compound; symmetry; system; theory; remark; result
4H-silicon carbide; -; O–vacancy defect pair (O_C–V_C), 4H polytype, charge 0, on the C site with 4 Si at 1.89 Å and the C site with 4 Si at 1.88 to 1.90 Å, atom: C with 4 Si at 1.85 to 1.92 Å, 3.0 Å from the defect; PBEsol ΔSCF on r2SCAN geometries; such values missed their lab check; "C 1s BE shift referenced to the same crystallographic site in the pristine host 0.28 eV; C 1s XPS chemical shift vs. the mean of all carbon sites in the defect-free crystal 0.25 eV"
amorphous indium gallium zinc oxide with an atomic ratio of In:Ga:Zn = 2:2:1; -; O atom (neighbours Zn at 1.94 Å (which has 4 O), In at 2.14 Å (6 O), In at 2.22 Å (5 O), Ga at 2.24 Å (5 O)), melt-quench model no. 1, without defects, 1 eV smearing, energy calibration from the experimental ZnO peak position; r2SCAN with half a core hole; "such values missed their lab check; a learned potential made the glass"; "rising-edge energy at 0.25 Mb in the O K-edge absorption spectrum 531.54 eV; absorption-weighted mean photon energy ⟨E⟩ at the O K edge from 528 to 548 eV 538.42 eV; 1st peak energy in O K-XANES (of 4 peaks) 533.5 eV; position of the 2nd of 4 oxygen K-edge absorption peaks 537.4 eV; energy of the 3rd of 4 peaks in the O K-edge XAS spectrum 539.5 eV; location of the 4th of 4 maxima in the O K-edge absorption cross-section 544.0 eV"
Ru(CH3NC(CH3)NCH2)* → Ru* + CH3NC(CH3)NCH2* on the Al-terminated RuAl(100) surface; -; -; harmonic transition-state theory on optB88-vdW//rev-vdW-DF2; the same calculation in rev-vdW-DF2 missed its lab check on barriers; "lg(k_fwd/s⁻¹) at 200 °C -0.8; lg(k_fwd/s⁻¹) at 300 °C 1.7; lg(k_fwd/s⁻¹) at 400 °C 3.5; log10 of the reverse rate coefficient in s⁻¹ per surface site at 300 °C, for unit coverages of the reacting species 1.8"
I-covered TaSi2(10-12) surface with Si termination (atomic I adlayer); -; slab cell with a surface area of 1.53 nm²; optB88-vdW//rev-vdW-DF2; not checked against measurements; "E_form per adsorbate (mean, 0.7 nm⁻², I2(g) reference) -1.57 eV; E_form per adsorbate (mean, 2.6 nm⁻², I2(g) reference) -1.59 eV; E_form per adsorbate (mean, 3.9 nm⁻², I2(g) reference) -1.56 eV; E_form per adsorbate (mean, 5.2 nm⁻², I2(g) reference) -1.56 eV; E_form per adsorbate (mean, 6.5 nm⁻², I2(g) reference) -1.42 eV"
*MoO(NH)(OH) + *H → *MoO(NH) + *H2O over Mo/N-terminated β-phase Mo2N(001); -; -; r2SCAN+rVV10//rev-vdW-DF2; the same calculation in rev-vdW-DF2 missed its lab check; activation energy relative to the separately adsorbed reactants 1.35 eV
clean Co(0001) surface; -; "Si atom (in H5NSi3; bonded to 2 H and N, and to 3 Co of the surface; one of 2 alike) of reacted trisilylamine (split into H8NSi3 (on Co) and H (on Co)), surface coverage 1.19 nm⁻²"; r2SCAN ΔSCF on r2SCAN+rVV10 geometries; "not checked against measurements; other products may be lower"; "chemical shift of the silicon 2p3/2 binding energy relative to silicon bound to 3 H and N in SiH3(NSi2H6) vapour, after adding the work function that the surface has before adsorption -2.11 eV; initial-state part of the Si 2p3/2 shift (relative to Si bonded to 3 H and N in gaseous SiH3(NSi2H6), after adding the adsorbate-free surface's work function) 1.11 eV; final-state (screening) part of the Si 2p3/2 shift (relative to Si bonded to 3 H and N in gaseous SiH3(NSi2H6), after adding the adsorbate-free surface's work function) -3.22 eV"
pristine TiN(100); -; "reaction [C5H8O2]H* + RuO4 → [C5H8O2]ORuO2(OH)* at a full inhibitor layer of pivalic acid (bound by tBuCOOH → C5H9O2* + ½ H2; 3.9 per nm²), in-plane cell area 1.78 nm²"; optB88-vdW//r2SCAN+rVV10; "not checked against measurements; an unconfirmed saddle; the reference layer relaxed to a lower form"; transition-state energy relative to the separated reactants 0.49 eV
the aqueous cleavage of the Si-N bond of Si(OH)3-NH2 (a cluster model of silicon nitride) by acid hydrolysis with H3O⁺; -; 2 further explicit waters, etchant at 1 mol/L, associative path; LC-ωPBE-D3(BJ)/SMD//B3LYP-D4; "this method missed its lab check; ωB97M-V's Si-N barriers are far below those from measured etch rates"; "Δ‡G at 25 °C (greatest increase from the reactants or any preceding local minimum) 36.6 kJ/mol; log₁₀(k_TST/s⁻¹) per bond (25 °C, [etchant] = 1 M) 6.4"
copper; Fm-3m; I at an interstitial site, most stable site, I takes a site of Cu and pushes that atom out, I next to 13 Cu, host Cu displaced off the lattice sites, I taken from HI with release of H2; r2SCAN+rVV10 on rescaled r2SCAN geometries; "not checked against measurements; the small cell strains the interstitial, raising its energy"; "E_sol (no ZPE) 6.41 eV; energy of dissolution (r2SCAN ZPVE included) 6.42 eV"
gas-phase reaction e + Ti(NCO)4 → NCO⁺ + Ti(NCO)3 + 2e; -; -; PBE0-D3(BJ)//ωB97X-D3(BJ); not checked against measurements; thermochemical reaction threshold ΔE(0 K) 15.84 eV
β-phase Si3N4(0001) covered by 6.0 OH and 6.0 NH per nm²; -; (1,3-cyclohexadiene)(p-cymene)ruthenium adsorbed, in-plane cell area 1.50 nm²; r2SCAN+rVV10; the slab has a lower form; "nearest-neighbor distance from the molecule's Ru to surface H 2.68 Å; sum of the Bader net atomic charges over the adsorbed molecule 0.07 e"
SiHF3/W(110) adsorption system; -; -; RPBE//rev-vdW-DF2; "the same calculation in rev-vdW-DF2 missed its lab check; some starts fell apart, so it may be short-lived"; "adsorption energy E_ads (negative = bound) 0.15 eV; formation energy relative to HF(g), SiH4(g) and H2(g) -3.37 eV"
amorphous InGaZnO4; -; "O atom (bonded to 2 Ga and 1 Zn; 2.86 Å from the defect) at interstitial H (charge -1; as H on metal; nearest metals In at 1.8 Å, In at 2.0 Å, Ga at 2.7 Å, Zn at 2.7 Å and Zn at 3.0 Å)"; LAK on r2SCAN geometries; "such values missed their lab check; a learned potential made the glass; usually not the lowest form at this charge; includes a lasting rearrangement of the glass"; NQCC C_Q for ¹⁷O 3.97 MHz
adsorbed Al(CH3)2Cl2 on Al-terminated θ-CuAl2(001); -; -; rev-vdW-DF2; "this method missed its lab check; some starts fell apart, so it may be short-lived"; ΔE_form (ref. Al(s), CH4(g), HCl(g), H2(g)) -2.82 eV
C2H4* → CH2CH* + H* on Ir(111); -; -; rev-vdW-DF2; not checked against measurements; reaction energy E_rxn, non-interacting separate adsorbates -0.17 eV
near-interface regular oxygen atom, a-SiO2 on a-InGaZnO4; -; 1.3 Å into the amorphous InGaZnO4 from interface 1, total charge +1, reaction: O-H → H on another O, sought towards the channel's middle; HISS; "one path at one site in one model; may include a change elsewhere in the stack; not checked against measurements"; "activation energy of the forward reaction 0.85 eV; barrier height for the reverse reaction 0.73 eV; ΔE_rxn 0.12 eV"